Formula, Case, Method, Remark, "Arrhenius activation energy E_a with the adsorbed state as initial state, T = 400 °C [eV]", log10(k/s⁻¹) from the adsorbed state at 400 °C, log10 of the fraction of impinging molecules that react at 400 °C
a-SiO2 with an OH site density of 4.1 sites/nm², "reaction O-H* + MoCl5 → O-MoCl4* + HCl at a full inhibitor layer of trimethoxy(phenyl)silane (bound by SiPh(OMe)3 + H* → SiC8H11O2* + CH4O; 2.1 per nm²), surface cell area 1.45 nm², p = 10 Pa", transition-state theory on rev-vdW-DF2//r2SCAN+rVV10, not checked against measurements; an unconfirmed saddle; one patch of a glass that a learned potential made; the slab has a lower form; with estimated vibrations, 0.83, 5.5, -7.8